Task: estimate the DFT-r2SCAN result for Nb14MoZn in P4/mmm.
Answer: unscreened plasma energy of free electrons 5.41 eV, least unscreened plasma energy over polarisations 5.32 eV, lowest plasmon 11.83 eV, plasmonic quality −ε1/ε2 at 633 nm 0.52, sunlight absorbed by an opaque piece 30 % and daylight through a 10 nm film 19 %

Q: What does DFT-r2SCAN give for intermetallic Zr3Pt2In3 in P-62m, hexagonal (remark: metallic, and in good metals electrons carry most of the heat)?
A: The bulk over shear modulus is 2.37, the longitudinal sound speed is 4.44 km/s, the transverse sound speed is 2.30 km/s, the mean sound speed is 2.58 km/s, the Debye temperature is 280 K and the minimum lattice thermal conductivity is 0.67 W/(m K).

Task: estimate the DFT-r2SCAN result for the calcium uranium molybdenum oxide CaUMo4O16 in P2/c, monoclinic.
Answer: energy above hull 0.0 meV/atom, cohesive energy 5.92 eV/atom, density 4.84 g/cm³ and formation energy with spin-orbit coupling -2.497 eV/atom

Task: estimate the DFT-r2SCAN result for the calcium cadmium phosphide Ca2CdP2 in Cmc21, orthorhombic.
Answer: mean Bader charge (Ca) 1.44 e, mean Bader charge (Cd) 0.34 e and mean Bader charge (P) -1.61 e

Q: What does r2SCAN+rVV10 give for RbCr2Se4 in C2/m?
A: The theoretical band gap is 0.00 eV.

Task: estimate the DFT-r2SCAN result for intermetallic Fe2Pd6Al in Fmmm, orthorhombic.
Answer: electrons per atom (filled shells, Fe 3d) 6.4, band centre from the Fermi level (filled shells, Fe 3d) -3.94 eV, electrons per atom (filled shells, Pd 4d) 9.4, band centre from the Fermi level (filled shells, Pd 4d) -3.16 eV, electrons per atom (filled shells, Al 3p) 2.2 and band centre from the Fermi level (filled shells, Al 3p) -4.19 eV

Task: estimate the r2SCAN+U shifted to the HSE06 gap result for the nickel protactinium oxide Ni3PaO6 in R3, rhombohedral.
Answer: refractive index at long wavelengths 2.66, electronic permittivity 7.07, refractive index at 589 nm 3.14, birefringence at long wavelengths 0.589, birefringence at 589 nm 0.848 and onset of direct absorption at 1 per μm 1.63 eV

Task: estimate the r2SCAN+rVV10 result for Rb3AuClF in P21/m, monoclinic.
Answer: nearest neighbours (Rb–F) 2.67 Å, nearest neighbours (Rb–Cl) 3.25 Å and nearest neighbours (Rb–Au) 3.49 Å

Q: What does DFT-r2SCAN give for the barium silver germanide Ba2AgGe in P21/m, monoclinic?
A: The states at the Fermi level is 0.69 per eV per atom.

Q: What does r2SCAN shifted to the HSE06 gap + spin-orbit coupling give for Ca2BiAt in R-3m?
A: The refractive index at 589 nm (across c) is 3.36 and the refractive index at 589 nm (along c) is 3.32.

Task: estimate the DFT-r2SCAN result for SrAgP3O9 in P-1, triclinic.
Answer: electron density of states mass 0.62 m_e, effective density of conduction states at 300 K 1.2e+19 per cm³, distance to the next conduction band 2.12 eV, hole mass 11 m_e, hole density of states mass 7.8 m_e and effective density of valence states at 300 K 5.5e+20 per cm³

Q: What does DFT-r2SCAN give for Pd7Bi2SbAs2 in I4/mmm, tetragonal?
A: The colour CIELAB (L*) is 85, the colour CIELAB (a*) is -1, the colour CIELAB (b*) is 3 and the colour CIELAB (C*) is 3.

Q: What does DFT-r2SCAN give for intermetallic Ca5ZnGa2 in I4/mcm, tetragonal?
A: The volume is 29.5 Å³ per atom.

Task: estimate the DFT-r2SCAN result for the calcium palladium gallium silicide CaPd2GaSi in P4/nmm, tetragonal.
Answer: permittivity at 633 nm (ε1) -14 and permittivity at 633 nm (ε2) 9.5

Task: estimate the r2SCAN+rVV10 result for CsRb2BAs2 in C2/c.
Answer: nearest neighbours (B–As) 1.87 Å, nearest neighbours (Rb–B) 3.25 Å and nearest neighbours (Cs–B) 3.53 Å

Q: What does DFT-r2SCAN give for FeSn2 in C2/m?
A: The nearest neighbours (Fe–Fe) is 2.43 Å and the nearest neighbours (Fe–Sn) is 2.64 Å.

Q: What does DFT-r2SCAN give for Sr3SeO6 in R-3?
A: The mean Bader basin volume (Sr) is 16.4 Å³, the mean Bader basin volume (Se) is 6.2 Å³ and the mean Bader basin volume (O) is 13.8 Å³.

Task: estimate the DFT-r2SCAN result for intermetallic Mg8Al in I4/mmm, tetragonal.
Answer: mean Bader basin volume (Mg) 17.4 Å³ and mean Bader basin volume (Al) 57.2 Å³

Task: estimate the DFT-r2SCAN result for intermetallic VNi4Ir in C2/m, monoclinic.
Answer: nearest neighbours (V–Ni) 2.50 Å and nearest neighbours (Ni–Ir) 2.51 Å

Task: estimate the DFT-r2SCAN result for the magnesium beryllium selenide MgBe2Se3 in Cc, monoclinic.
Answer: electron mass (at 35° from the normal to the bc plane) 0.32 m_e, electron mass (along b) 0.34 m_e and electron mass (at 35° from c) 0.58 m_e

Q: What does r2SCAN + spin-orbit coupling give for C18H10N2S2 in Pmn21, orthorhombic?
A: The valence spin splitting is 0.00 meV and the conduction spin splitting is 0.00 meV.

Q: What does r2SCAN+rVV10 give for CsHI6 in P-1, triclinic?
A: The volume is 45.5 Å³ per atom.

Q: What does DFT-r2SCAN give for intermetallic NbMo in P4/nmm, tetragonal?
A: The interband ε2 (3 eV) is 20 and the interband ε2 (5 eV) is 21.

Q: What does DFT-r2SCAN give for CdP3 in Pmmn?
A: The permittivity at 633 nm (ε1) is 7.7 and the permittivity at 633 nm (ε2) is 1.5.